First-principles data

* stannite Cu2CdSnS4, Bi_Cu, 1 out of 8: PBE0-1/3 calculated largest spacing between adjacent energy levels near the Fermi level 1.891 eV, calculated HOMO-LUMO energy gap ΔEHL 1.891 eV; vs observed: undoped Cu2CdSnS4 (I-42m): band gap 1.41 eV
* Cd5ZnS3Se3 in R3, No. 146: HSE calculated largest spacing between adjacent energy levels near the Fermi level 1.762 eV, calculated HOMO-LUMO energy gap ΔEHL 1.762 eV